Computed values

With r²SCAN, we obtain for Li2BaMg2Si2 (space group R-3m) an interband part of Im ε(ω) at a photon energy of 0.5 eV of 0.46, an interband part of Im ε(ω) at a photon energy of 0.75 eV of 0.35, an interband part of Im ε(ω) at a photon energy of 1 eV of 3.2, an interband part of Im ε(ω) at a photon energy of 1.25 eV of 12, an interband part of Im ε(ω) at a photon energy of 1.5 eV of 14 and an interband part of Im ε(ω) at a photon energy of 2 eV of 15. With r²SCAN, we obtain for RhPd<sub>2</sub>Si (space group Fmmm) an interband part of Im ε(ω) at a photon energy of 3 eV of 14 and an interband part of Im ε(ω) at a photon energy of 5 eV of 7.2.